Calculated properties

We ran r2SCAN with a full core hole on an O atom (neighbours Ga at 1.80 Å (which has 4 O), In at 2.08 Å (6 O), In at 2.31 Å (5 O)) in amorphous InGaZnO$_4$ cooled from the melt at 3 K/ps (pristine structure from quench run 1, 1 eV line broadening, absolute energy scale set by the measured peak of ZnO) (remark: not checked against measurements; a learned potential made the glass) and found that its O K-edge σ$_{abs}$ at peak 1 of 2 is 0.98 Mb and its maximum cross-section σ$_{max}$ of O K-edge absorption peak 2 of 2 is 0.90 Mb.
When the reaction Ru(EtCp)2(g) + 2 CH3OH(g) + 15 O2(g) → Ru(s) + 16 CO2(g) + 13 H2(g) is calculated with ωB97M-V with measured sublimation enthalpies (remark: this method missed its lab check), the reaction enthalpy ΔH at T = 298 K is -60.50 eV.
We ran r2SCAN+rVV10 on the reaction O-H* + MoO2Cl2 → O-MoO2Cl* + HCl (first ligand exchange) on hydroxylated monoclinic ZrO$_2$($\bar{1}$11) surface with a bridging OH density of 4.5 nm⁻² (slab model with a 1.33 nm² lateral cell) (remark: not checked against measurements) and found that its binding energy before reaction (negative if bound) is -2.58 eV, its energy change on going from the separated reactants to the separated products is -1.97 eV, its energy of reaction from isolated reactants to adsorbed products, before any product desorbs is -2.36 eV and its product desorption energy is 0.39 eV.
We ran r2SCAN+rVV10 on the nonpolar orthorhombic Pbcn polymorph of HfO$_2$ at an Ti cation fraction of 6.25% (epitaxially strained to the (111) plane of the polar phase at +1% biaxial strain, in its own lowest-energy orientation, single Hf$_{30}$Ti$_2$O$_{64}$ SQS) (remark: not checked against measurements) and found that its total energy relative to the ferroelectric orthorhombic (Pca2_1) film is 52.9 meV per formula unit.
When a 5-layer-thick WS$_2$ film stacked AbA-CaC-AcA-CaC-AbA (stacking notation starts at the bottom, capitals mark anions) is calculated with r2SCAN+rVV10, the distance between neighboring atomic planes at the interface of layers 1 and 2 from the bottom is 3.128 Å, the distance between neighboring atomic planes at the interface of layers 2 and 3 from the bottom is 3.127 Å, the distance between neighboring atomic planes at the interface of layers 3 and 4 from the bottom is 3.127 Å and the distance between neighboring atomic planes at the interface of layers 4 and 5 from the bottom is 3.128 Å.
When gaseous OsS2 (name: osmium disulfide) is calculated with ωB97M-V//ωB97X-D3(BJ), the Os 5d weight in the excess-electron MO of the relaxed anion is 94 %, the S 3p weight in the excess-electron MO of the relaxed anion is 6 % and the RMS radius of the excess-electron orbital in the relaxed anion is 1.2 Å.
When an unsupported (001) nanosheet comprising 6 cationic layers of orthorhombic Pca21-HfO$_2$ (spontaneous polarization along c, (1×2) supercell, 1 O²⁻/52 Å² shifted from the − face to the + face) is calculated with one-shot HSE06 on r2SCAN+rVV10 orbitals and geometries (remark: not checked against measurements; rough, as the bare film leaves this phase), the energy change relative to the bare film per pair of surface charges added (negative = favorable) is 3.222 eV.
When rock-salt GaN co-doped with 2.08 at.% Li and 4.17 at.% Zr (cation basis) (cell and ions relaxed to zero stress, single Ga$_{45}$Zr$_2$LiN$_{48}$ SQS cell) is calculated with LDA (remark: the same calculation in r2SCAN+rVV10 missed its lab check), the total energy relative to the wurtzite structure is 752.9 meV per formula unit.
When CF$_4$ on α-cristobalite SiO$_2$(101) with 2.4 trimethylsiloxy and 2.4 OH groups per nm² (non-dissociative adsorption, θ = 0.61 nm⁻²) is calculated with r2SCAN+rVV10 (remark: one of several forms of this termination), the q$_{ads}$ (Bader, net) is -0.03 e and the E$_{vac}$(after adsorption) − E$_{vac}$(before adsorption) is 0.05 eV.
When GaN (wurtzite), La content 33.3% of cation sites ((0001) film, -2% epitaxial strain, one Ga$_{32}$La$_{16}$N$_{48}$ SQS supercell) is calculated with r2SCAN (remark: not checked against measurements), the ε$_⊥$^S (static, E ⊥ c) is 17.38 and the ε$_{33}$^S (static) is 19.33.
We ran transition-state theory on ωB97M-V//r2SCAN+rVV10 on the reaction O-H* + GaCl3 → O-GaCl2* + HCl at a full inhibitor layer of (dimethylamino)trimethylsilane (bound by SiMe3(NMe2) + H* → SiC3H9* + C2H7N; 2.7 per nm²), less one molecule per cell, on amorphous Al2O3 with 7.2 OH per nm² (1.11 nm² cell, gas at 10 Pa) (remark: not checked against measurements; from a constrained structure, not a true saddle; one patch of a glass that a learned potential made; the slab has a lower form; the true top may be higher; with estimated vibrations) and found that its Arrhenius activation energy for reaction from the adsorbed state (250 °C) is 1.36 eV, its log10 of the first-order rate constant for reaction of the adsorbed species, in s⁻¹, at 250 °C is 0.0 and its log10 of the reactive uptake coefficient at 250 °C is 0.0.
We ran RPBE on rescaled PBEsol geometries on a cubic Ir(5 5 7) slab [Fm$\bar{3}$m, #225] (stepped surface with (111) terraces, unreconstructed) (remark: not checked against measurements) and found that its WF is 5.22 eV. Measurements on Ir (phase not stated) find a work function of 5.4 eV (value at 0 K, vacuum thermionic emission).
When H-covered NiAl(110) at a coverage of 26.0 H atoms/nm², starting from the clean surface (periodic surface cell, 0.92 nm² in area) is calculated with r2SCAN+rVV10 (remark: a rebuilt layer, which a real surface needn't reach; from a provisional projection), the avg. ICOHP(Al–Ni) before modification (intact back bonds, lifted surface Al bound to 4 added H) is -1.63 eV and the mean ICOHP of unbroken Al–Ni backbonds after surface modification (lifted surface Al bound to 4 added H) is -1.12 eV.
When Au single atom + V_Se(top) in free-standing 1T-HfSe$_2$ monolayer (TS for passing through the sheet) is calculated with r2SCAN+rVV10, the out-of-plane position relative to the sheet center plane is -2.54 Å, the atoms-in-molecules (AIM) charge on Au is -0.13 e, the minimum Au–Se distance is 2.44 Å, the minimum Au–Hf distance is 2.68 Å and the sheet deformation energy is 1.23 eV.
We ran rev-vdW-DF2 on the reaction 5/6 [Al(N(CH3)2)3]2(g) + 1/2 [CoCl2]2(g) → CoAl(s) + 2/3 AlCl3(g) + 5 CH3NCH2(g) + 5/2 H2(g) (remark: this method missed its lab check, putting depositions too far uphill) and found that its reaction energy (electronic) is 4.89 eV, its free energy of reaction, ΔG$_r$, at 200 °C and a partial pressure of 1 bar for each gas is -0.96 eV, its free energy of reaction, ΔG$_r$, at 300 °C and a partial pressure of 1 bar for each gas is -1.98 eV and its free energy of reaction, ΔG$_r$, at 400 °C and a partial pressure of 1 bar for each gas is -3.01 eV.
We ran RPBE on rescaled r2SCAN geometries on P trapped at a vacancy in Mo [Im-3m] (vacancies in equilibrium, under 1 bar each of PH3 and H2, if no compound forms) (remark: not checked against measurements; beyond the dilute limit, so only a formal value) and found that its log10 of the equilibrium concentration of dissolved P in atoms per host atom at 100 °C is -0.3, its log10 of the equilibrium concentration of dissolved P in atoms per host atom at 400 °C is 0.6 and its log10 of the equilibrium concentration of dissolved P in atoms per host atom at 800 °C is 1.1.
When tetragonal ZrO$_2$:Al,Ta (P42/nmc, 3.12% Al and 3.12% Ta relative to all cations) (cell and ions relaxed to zero stress, single Zr$_{30}$AlTaO$_{64}$ SQS cell) is calculated with PBEsol (remark: not checked against measurements), the tr(ε$_∞$)/3 is 5.54.
When one CO molecule on free-standing monolayer h-BN with a triangular nine-atom hole (six B and three N) whose 9 rim atoms each carry one H (in its well within the opening) is calculated with HSE06-D3(BJ) on r2SCAN+rVV10 geometries, the calculated electronic bandgap at the Gamma point (periodic sheet, 96 atoms) is 4.44 eV.
We ran RPBE on O at the Rh(111)/TaN(0001) coincidence interface with Ta-terminated WC-type TaN (one solute per 1.00 nm² of interface, lattice-matched at 16:13 surface cells with a 13.9° twist, mismatch strain of 1.5% and 1.5% taken up by TaN) (remark: not checked against measurements; an idealized interface, with no sites tried inside the TaN) and found that its minimum segregation energy over all sites, relative to an interstitial site in bulk Rh (negative if bound) is -3.54 eV.
We ran r2SCAN on O on Ge's site in diamond-cubic Ge [Fd-3m] (at the measured lattice, charge -2, Cs symmetry, local vibrational mode: the 2nd highest of 2) and found that its ω$_{harm}$ is 318 cm^-1, its vibrational wavenumber in the harmonic approximation using a cell with 64 sites and a single k point is 305 cm^-1 and its harmonic wavenumber after ¹⁶O → ¹⁸O isotopic substitution of the defect's oxygen is 313 cm^-1.
We ran r2SCAN+rVV10 on a full inhibitor layer of acetylacetone (enol) (bound by Hacac + NH2* → C5H7O2* + NH3) on a-Si$_3$N$_4$ with 4.3 NH$_2$/nm² and 4.3 NH/nm² (grafting density 3.4 molecules/nm², 1.16 nm² simulation cell) (remark: one patch of a glass that a learned potential made; the slab has a lower form; this layer may not form) and found that its mean d(O-Si) of the bonds to the surface is 1.68 Å, its mean charge of a molecule's largest adsorbed fragment from Bader analysis is -0.87 e and its shift in the slab cell's dipole moment on inhibitor coverage, relative to the uninhibited surface (positive end towards vacuum counted as positive) is -0.37 e Å.
When the reaction Si2H6(g) → Si2H5* + H* (dissociative adsorption) at facing atoms of two dimer rows (bare Si and bare Si) on clean Si(001)-(2×1) surface (slab model with a 2.36 nm² lateral cell) is calculated with r2SCAN+rVV10, the zero-point vibrational energy (ZPVE) correction to the adsorption energy of the reactant before it reacts is 0.02 eV.
When rhombohedral NiTe [R$\bar{3}$m, #166] (cell and coordinates from the r²SCAN meta-GGA) is calculated with r2SCAN + spin-orbit coupling (remark: without dispersion, so weakly bound layers or chains may lie too far apart), the ρ₀λ product along a (constant mean free path approximation) is 10.2 ×10⁻¹⁶ Ω m², the c-axis ρ₀λ figure of merit in the constant-mean-free-path approximation is 16.8 ×10⁻¹⁶ Ω m² and the resistivity × mean free path (constant MFP, based on direction-averaged conductivity) is 11.7 ×10⁻¹⁶ Ω m².
When substitutional Mn on the Cu sublattice at the (211) twin boundary in θ-CuAl$_2$ (solute coverage of one atom per 0.74 nm²) is calculated with PBEsol (remark: not checked against measurements), the change in ideal work of separation per segregant atom, Rice-Wang thermodynamic model, segregant remaining at its as-fractured site (negative if embrittling) is 0.29 eV.
We ran r2SCAN-D4/SMD//B3LYP-D4 on the aqueous cleavage of the Si-O bond of Si(OH)2F-OSiH3 (a cluster model of SiO2) by acid hydrolysis with H3O⁺ (4 further explicit waters, etchant at 1 mol/L, associative path) (remark: this method missed its lab check; the change with temperature is unreliable; probably too high, as the hydronium must stay beside the bond) and found that its log10 of the per-bond transition state theory rate in s⁻¹ at 80 °C in 1 M etchant is 1.8 and its log10 of the per-bond transition state theory rate in s⁻¹ at 160 °C in 1 M etchant is 1.8.
When the (20-25)[1-210] symmetric tilt grain boundary in hcp Re is calculated with PBEsol + spin-orbit coupling + Landauer transport (remark: the same calculation in r2SCAN missed its lab check; a lower structure may exist), the area-normalized resistance is 1.17 fΩ m², the mean electron reflectance is 54.0 % and the specific Landauer conductance (per unit area) is 0.4625 ×10¹⁵ S/m².
When Cr on the In site in bixbyite In$_2$O$_3$ (energetically preferred configuration in each charge state) is calculated with DD-r2SCAN (remark: not checked against measurements), the double donor level (2+/+) above E$_v$ is 0.70 eV, the pressure coefficient of the (+2/+1) charge transition level with respect to the valence band edge is -19 meV/GPa and the pressure coefficient of the depth of the (+2/+1) charge transition level below the conduction band edge is 54 meV/GPa.
We ran optB86b-vdW on r2SCAN geometries on silver impurity atoms dissolved in cubic Cu [Fm$\bar{3}$m, #225] (remark: the same calculation in r2SCAN missed its lab check on differences between solutes) and found that its activation energy for vacancy-mediated diffusion at equilibrium, referenced to the most stable site is 1.74 eV.
When wurtzite ZnO with La on 12.5% of the cation sites and compensating vacancies on 6.25% of the cation sites (stress-free, one quasi-random Zn39La6O48 cell) is calculated with LDA (remark: not checked against measurements), the a lattice parameter is 3.248 Å and the c lattice parameter is 5.212 Å.
We ran ωB97M-V/SMD//B3LYP-D4 on the aqueous cleavage of the Ge-O bond of GeH(GeH3)2-OH (a cluster model of germanium) by HF with H3O⁺ (associative reaction path, 1 M etchant as a preformed complex, 3 added explicit waters) (remark: this method missed its lab check; no saddle was found, so a constrained structure stands in for it) and found that its ΔE(TS2, Ge–O cleavage) relative to separated reactants is -50.8 kJ/mol.
When an H atom (of a hydroxyl; nearest O at 0.971 and 2.07 Å; its O has Ga at 1.88 Å (which has 5 O), In at 2.21 Å (6 O)) at interstitial H (charge +1; as a hydroxyl; nearest metals Ga at 2.4 Å, In at 2.4 Å, Zn at 2.5 Å, Ga at 2.6 Å and Ga at 2.9 Å) in non-crystalline In–Ga–Zn oxide with [In]:[Ga]:[Zn] = 2:3:1 is calculated with HSE06 on r2SCAN geometries (remark: such values missed their lab check, which had only other elements; a learned potential made the glass), the ²H quadrupole coupling constant C_Q is 0.279 MHz and the η$_Q$ is 0.07.
When HF$_2$⁻-mediated Si–Ge bond scission in the SiGe model cluster SiH(GeH$_3$)(OH)-GeH$_3$ in water (associative pathway, 3 additional explicit waters, etchant concentration 1 mol/L) is calculated with PBE0-D3(BJ)/SMD//B3LYP-D4 (remark: this method missed its lab check; in ωB97M-V/SMD it lies below a neighboring minimum, so is no barrier from that side), the ΔG(isolated reactants → H-transfer TS4) at 25 °C is 37.9 kJ/mol.